We ran r²SCAN+D3(BJ)-ATM on barium zirconate (space group I4/mcm) and found that its relative permittivity ε<sub>r</sub> (electronic contribution, averaged over directions) is 4.485, its orientationally averaged refractive index in the long-wavelength limit is 2.118 and its birefringence (n<sub>e</sub> − n<sub>o</sub>) is 0.002. As measured, BaZrO3 (Pm-3m) has an electronic permittivity of 4.
When S<sub>2</sub>Se<sub>4</sub>Ti<sub>3</sub> (space group P3m1) (biaxial ε<sub>∥</sub> = -0.5%, (0001) plane) is calculated with r²SCAN+D3(BJ), the cell parameter a is 3.471 Å, the c-axis length is 17.90 Å, the mass density is 4.654 g/cm3, the avg. NN distance r<sub>NN</sub> is 2.482 Å, the smallest first-neighbour distance of selenium is 2.531 Å and the maximum distance from Se to its first-shell neighbors is 2.557 Å.